Crystal; Symmetry; Case; Functional; Remark; Result
orthorhombic InGaTe3; No. 36; -; r2SCAN+D3(BJ); doubtful; extinction coefficient at 193 nm 2.298
rock-salt CdTe; -; -; DFT-PBEsol; doubtful: two programs disagree under PBEsol; extinction coefficient at 193 nm 1.901
trigonal LiRhSe2; No. 164; neutral rhodium self-interstitial, 36-site supercell; DFT-PBEsol; doubtful; extinction coefficient at 193 nm 1.700
rhombohedral Sr3Ta2O8; No. 166; -; DFT-PBEsol; doubtful: two programs disagree under PBEsol; extinction coefficient at 193 nm 1.228
Sc2VAsO8; I-4m2; -; DFT-PBEsol; doubtful: two programs disagree under PBEsol; extinction coefficient at 193 nm 1.485
monoclinic InTaO4; No. 12; -; DFT-r2SCAN; doubtful: two programs disagree under PBEsol; extinction coefficient at 193 nm 1.276
wurtzite GaN; P63mc; Sc substituting for Ga, 1 in 18; DFT-PBEsol; doubtful; extinction coefficient at 193 nm 1.440
tetragonal ordered Si0.5Ge0.5O2; No. 82; -; DFT-PBEsol; doubtful: two programs disagree under PBEsol; extinction coefficient at 193 nm 0.424
CsKRb2Ca4As4; I4mm; -; DFT-PBEsol; -; "extinction coefficient at 193 nm 1.226; long-wavelength refractive index (mean over directions) 2.466"
trigonal In2GaN3; No. 157; -; DFT-r2SCAN; doubtful; extinction coefficient at 193 nm 0.964
pyrochlore Lu2Ti2O7; No. 227; -; DFT-r2SCAN; doubtful: two programs disagree under PBEsol; extinction coefficient at 193 nm 0.709